Compound & Space group & Theory & Worst-axis ρ$_{0λ}$ [×10⁻¹⁶ Ω m²] \\
\hline
monoclinic ScPd$_4$Ag & C2/m & r²SCAN & 24.9 \\